Mg2ZrRh4Ge (P4/mmm); r2SCAN; volume 15.0 Å³/atom